| compound | space group | system | theory | remark | result |
|---|---|---|---|---|---|
| cleavage of the Si–O bond by aqueous H2F3⁻ in the SiF3-OSiH3 cluster model of SiO2 | - | 3 additional explicit H₂O, etchant at 1 mol L⁻¹, associative reaction path | PBE0-D3(BJ)/SMD//B3LYP-D4 | this method missed its lab check; the change with temperature is unreliable | log10 of the pseudo-first-order Eyring rate constant per bond in s⁻¹ at 80 °C and 1 mol/L etchant 6.5 |
| gaseous Ga(MeCp) | - | name: (methylcyclopentadienyl)gallium | CCSD(T)//ωB97X-D3(BJ) | not checked against measurements | vertical ionisation energy (VIE) 8.53 eV; ionization energy (adiabatic) 7.97 eV |
| MgO | Fm-3m | Ag on Mg's site, charge -1, no free-carrier scattering, 1e20 defects/cm³ | PBEsol (partly with r2SCAN force constants) + T-matrix and Boltzmann transport | the same calculation in r2SCAN missed its lab check on dopants that give free carriers; the defect's scattering is probably a little low | lattice thermal conductivity at 300 K with defect scattering from force-constant changes only 42.6 W/(m K) |
| gas-phase dissociative electron attachment e⁻ + Ga(NEt2)2 → Ga(NEt2) + NEt2⁻ | - | - | B2GP-PLYP-D3(BJ)//ωB97X-D3(BJ) | not checked against measurements | thermochemical onset at 0 K 0.41 eV |
| Si | Fd-3m | interstitial Ni at the 30° Shockley partial, Burgers vector 1/6⟨112⟩, line along ⟨110⟩, glide plane (111), core structure: glide set, with its core atoms paired along the line, one defect per 15.4 Å of line | r2SCAN meta-GGA | - | nearest-neighbor distance of Ni at the dislocation core, charge state 0 2.28 Å; net atomic charge of Ni at the dislocation core from Löwdin population analysis, charge state 0 0.50 e; distance r from the core center, most stable site, charge state 0 1.2 Å; excess Voronoi cell volume in the defect-free core at its preferred segregation site (charge state 0) 3.7 % |
| wurtzite AlN co-doped with Ga (12.5% of cation sites) and La (12.5% of cation sites) | - | fully relaxed Al36Ga6La6N48 supercell, one special quasi-random structure | DFT-LDA | the same calculation in r2SCAN+rVV10 missed its lab check | thickness coupling coefficient kt² 7.1 % |
| P42/nmc-phase ZrO2 whose cation sites are 6.25% Y and whose O sites are 1.56% vacant, the vacancies compensating the dopant | - | Zr30Y2O63 SQS supercell, one configuration, matched to the polar phase's (001) plane at +1% biaxial strain, own lowest-energy orientation | HSE06 on r2SCAN+rVV10 geometries | not checked against measurements | energy of the highest filled state with respect to the polar Pca2_1 film's, with the anions as the alignment reference -0.10 eV; CBO with respect to the polar Pca21 film, aligned at the anions 0.59 eV |
| extra Ga atom in organosilicate glass (SiCOH) with CH2 as a quarter of its bridges | - | q = 0, average of the lowest-energy sites of the cells | r2SCAN meta-GGA | this method missed its lab check; the glass is a bond-switching model | nearest-neighbour distance from Ga 2.77 Å |
| an extra Sb atom in fluorosilicate glass (SiOF) with 7% F | - | charge +1, Fermi level at mid-gap, mean over cells' lowest sites | r2SCAN meta-GGA | not checked against measurements; the glass is a bond-switching model | formation energy with μ_Sb = E(bulk Sb) 3.13 eV; E_sol (ref. free Sb atom) 0.59 eV |
| monoclinic HfO2 | - | point defect Y_Hf, N↑ − N↓ equivalent to 1 μB at q = 0 and 0 μB at q = -1 | DD-r2SCAN | the same atoms are lower as another defect | configuration-coordinate difference ΔQ between the q = 0 and q = -1 equilibrium geometries 3.55 amu^½ Å; largest atomic displacement between the 0 and -1 charge states 0.17 Å |
| S substituting for Si at the coincidence interface of tetragonal MoSi2(110) with N-terminated wurtzite AlN(000-1) | - | areal solute density 1/0.71 nm⁻², commensurate 4:9 surface cells, θ = 0.1°, ε(AlN) = -2.8%, -3.1% | r2SCAN meta-GGA | not checked against measurements; an idealized interface, with no sites tried inside the AlN; the conductor would break within itself first; the fracture surfaces are metastable | energy to move a solute from a substitutional site in bulk MoSi2 to the MoSi2 fracture surface (negative if bound) -3.74 eV |
| the gas-phase dissociative electron attachment e⁻ + InMePh → InPh + CH3⁻ | - | - | r2SCAN-D4//ωB97X-D3(BJ) | not checked against measurements | thermochemical onset at 0 K 1.18 eV |
| zinc blende GaAs | - | point defect Ni_i | DD-RSH-CAM | a lower state may be missing; a further charge may be stable; this method missed its lab check | highest thermodynamically stable charge state 2 e; lowest stable charge state 0.00 e |
| ZrO2:Ge in the polar orthorhombic phase at 12.5% cation substitution, the dopants filling adjacent (100) cation planes in turn | - | stress-free Zr28Ge4O64 supercell, uniform polarization switching through the Pbcm phase, oxygen passing through the cation planes | r2SCAN+rVV10 | - | average relative displacement of anions and cations on polarization reversal 0.861 Å; average dynamical charge per anion along the switching path -2.04 e |
| heavily Ga-doped Si3Ge (P-4m2) with 6.25% substitution on the Ge sublattice (7.5×10²⁰ cm⁻³) | - | atomically ordered alloy, neutral dopants on a regular lattice, r2SCAN cell of the dopant-free crystal, SOC off | HSE06 on r2SCAN geometries | not checked against measurements | dopant-induced VB edge shift (host-core reference) 0.149 eV; Bloch spectral weight of the VB edge 97 %; fraction of the valence band edge state on gallium 3.9 %; energy shift of the bottom of the conduction band on doping, with the cores of the host atoms lined up 0.071 eV; spectral weight P_Km(k) of the conduction band edge state 98 %; Ga-projected weight of the conduction-band edge 2.0 % |
| SO2 adsorbate on a bare germanium (100) substrate, p(2×2) buckled-dimer surface | - | not dissociated, surface concentration 0.78E14 cm-2 | r2SCAN+rVV10 | - | shortest S_ads–Ge_surf bond distance 2.47 Å; shortest O_ads–Ge_surf bond distance 1.93 Å; largest change in S-O bond length on adsorption 0.157 Å |
| [Cr(C5H7O2)(H2O)4]²⁺ dissolved in water | - | octahedral, quartet, ligand bound by 2 carbonyl O; ligand, in any protonation state: acetylacetonate | B3LYP-D4/C-PCM with no outer waters | - | highest vibrational wavenumber in the harmonic approximation 3801 cm^-1 |
| hydroxylated alpha-Al2O3 (0001) surface with 15.3 bridging OH groups per square nanometre | - | reaction O-AlMe2* + O3 → O-AlMe(CH2-OOOH)* (oxidant's insertion; following O-H* + AlMe3 → O-AlMe2* + CH4; the grafted Al is bonded to one O and one OH of the surface), lateral cell area of 1.37 nm² | r2SCAN+rVV10 | not checked against measurements; an electron probably moves on adsorption; its electronic state is in doubt; the surface has already gained unpaired spins | adsorption energy of the reactant before it reacts (negative values mean binding) -1.01 eV |
| gaseous FeS2 | - | name: iron disulfide | binary-encounter-Bethe (BEB) theory on Hartree-Fock orbitals with an ωB97M-V threshold | not checked against measurements; its ionization threshold is unsure; Hartree-Fock's electronic state may differ from DFT's; a ground state's spin is unsure; spin-contaminated | total ionisation cross section σ_ion for 70 eV electrons 10.3 Å²; total ionisation cross section σ_ion for 100 eV electrons 9.70 Å²; total ionisation cross section σ_ion for 200 eV electrons 7.55 Å²; total ionisation cross section σ_ion for 500 eV electrons 4.46 Å²; total ionisation cross section σ_ion for 1000 eV electrons 2.73 Å² |
| gaseous B(NH3) | - | name: ammineboron | ωB97M-V//ωB97X-D3(BJ) | the neutral has a lower form | multiplicity of the most stable spin state 2 |
| AlH2Cl(a) → AlH2(a) + Cl(a) on the Al-terminated (110) face of Al3Ti | - | - | optB88-vdW//rev-vdW-DF2 | this method puts whole depositions too far uphill | Δ_rE for separately adsorbed species 0.31 eV |
| Mg–Sc pair (neutral atoms, isolated) | - | lowest-energy electronic solution found, vs. two non-interacting atoms | scalar-relativistic LDA | not checked against measurements | two-body interaction energy at 1.6 Å separation 7.335 eV; two-body interaction energy at 1.8 Å separation 3.801 eV; two-body interaction energy at 2 Å separation 1.794 eV; two-body interaction energy at 2.2 Å separation 0.635 eV; two-body interaction energy at 2.4 Å separation 0.010 eV; two-body interaction energy at 2.6 Å separation -0.270 eV |
| pseudomorphic Al0.25Ga0.75N on GaN(0001) | - | Al atom (bonded to 3 N at 1.88 to 1.89 Å; 1.9 Å from the defect's centre; 1.0 Å into the Al0.25Ga0.75N from the interface at the N face (000-1) of GaN) at an N vacancy (charge 0; spin moment 1 μB; 0.9 Å into the GaN from the interface at the N face (000-1) of GaN) in a stack | r2SCAN ΔSCF on HSE06 geometries | atoms' shifts narrowly missed their lab check; one small model of the interface; the alloy is an ordered stand-in; the mean of any spin-split line; includes a move of the unpaired electrons, which photoemission may not show; the frozen core made Al's shifts 12% off in test molecules | defect-induced shift in the Al 2p binding energy of the same atom 0.01 eV |
| dissociative attachment (e + Se(OH) → OH⁻ + Se, gas phase) | - | - | ωB97M-V//ωB97X-D3(BJ) | not checked against measurements | thermochemical onset at 0 K 1.11 eV |
| bcc Mo(110) surface with one Si adatom per surface cell | - | slab supercell with a 112 Å² surface area per side | r2SCAN meta-GGA | not checked against measurements | fraction of reflected electrons with conserved in-plane wavevector 0.74; fraction of electrons reflected into a different band 0.22 |
| hydrogenated amorphous silicon carbonitride (a-SiCN:H, 39 at.% H, Si36N22C28H54 cell) | - | reaction Si-H + H2O → Si-OH + H2 of one molecule with one Si-H bond, at one 1.5 Å bond picked for a low transition state, with the attacked Si bonded to 1 H, 1 N and 2 C, and the leaving H to 1 Si, at the transition state | r2SCAN+rVV10 | the glass is a bond-switching model | Bader charge on the attacked Si atom 2.88 e; atoms-in-molecules (AIM) net charge of the leaving hydrogen -0.54 e; net Bader charge on the reacting molecule's O -1.36 e; Bader charge on the transferred H atom 0.48 e |
| α-cristobalite SiO2(101) at a coverage of 4.9 Cl nm⁻² | - | inhibitor layer of aniline (bound by aniline + Cl* → C6H6N* + HCl), slab cell with a surface area of 1.63 nm² | optB88-vdW//r2SCAN+rVV10 | r2SCAN+rVV10 missed its lab check on layers' densities and losses; this layer may not form | reaction energy per newly adsorbed molecule as the surface density rises from 0 to 0.6 molecules/nm² -0.01 eV; reaction energy per newly adsorbed molecule as the surface density rises from 0.6 to 1.2 molecules/nm² -0.14 eV; reaction energy per newly adsorbed molecule as the surface density rises from 1.2 to 1.8 molecules/nm² -0.20 eV; reaction energy per newly adsorbed molecule as the surface density rises from 1.8 to 2.5 molecules/nm² -0.21 eV; reaction energy per newly adsorbed molecule as the surface density rises from 2.5 to 3.1 molecules/nm² -0.02 eV; reaction energy per newly adsorbed molecule as the surface density rises from 3.1 to 3.7 molecules/nm² -0.31 eV |
| (010) β-Ga2O3 hydroxylated to 5.8 bridging and 5.8 terminal OH/nm² | - | surface O atom (bonded to H and Ga, and to Hf of the adsorbate; 0.3 Å below the adsorbate-free surface's top heavy atom; one of 2 alike) beside the adsorbed product of the step O-H* + HfCl4 → O-HfCl3* + HCl, θ = 0.73 nm⁻² | PBEsol ΔSCF on r2SCAN+rVV10 geometries | its lab check passed, but had no case like this; the product may have lower forms | O 1s XPS peak position on a binding-energy scale zeroed at the adsorbate-free surface's vacuum level and calibrated with one measured line 537.49 eV; ΔE_B(O 1s) relative to the substrate line 1.72 eV |
| amorphous In-Ga-Zn oxide (In:Ga:Zn = 3:1:1) | - | H atom (of a hydroxyl; nearest O at 0.968 and 2.78 Å; its O has In at 2.25 Å (which has 6 O), In at 2.37 Å (6 O)) at interstitial H (charge -1; as a hydroxyl; nearest metals In at 2.7 Å, In at 2.7 Å, In at 3.0 Å, In at 3.3 Å and In at 3.5 Å) | HSE06 on r2SCAN geometries | such values missed their lab check, which had only other elements; a learned potential made the glass; it may ionize in a larger cell; metals trap two of the electrons, and in HSE06 such forms are almost never as stable as charge +1 | ²H C_Q 0.302 MHz; EFG tensor asymmetry 0.08 |
| gas-phase reaction SiCl3(CH2CH2CH3) + cyclo[OSiH2OSiH2] → SiCl2(CH2CH2CH3)(OSiH2OSiH2Cl) | - | second reactant: a molecular model of a siloxane ring of two Si; surface modeled: silica | ωB97X-D3(BJ) | - | Hirshfeld charge on the less positive Si at the reaction site in the product 0.42 e; Hirshfeld charge on the more positive Si at the reaction site in the product 0.43 e |
| RhSi | Pnma | oxygen interstitial migration, ∥ [010] (fastest axis), P_O2 = 1 bar, hypothetical dilute solid solution with no compound formed | r2SCAN+rVV10 + harmonic transition-state theory on rescaled r2SCAN geometries and vibrations | not checked against measurements; rough, as the barrier is comparable to kT | base-10 logarithm of the permeability in atoms per meter per second at 100 °C 12.9; base-10 logarithm of the permeability in atoms per meter per second at 400 °C 15.0; base-10 logarithm of the permeability in atoms per meter per second at 800 °C 16.0 |
| wurtzite GaN co-doped with Zn (25% of cation sites) and Si (25% of cation sites) | - | fully relaxed Ga24Zn12Si12N48 supercell, one special quasi-random structure | r2SCAN meta-GGA | not checked against measurements | longitudinal sound velocity v_33^D 8.54 km s⁻¹ |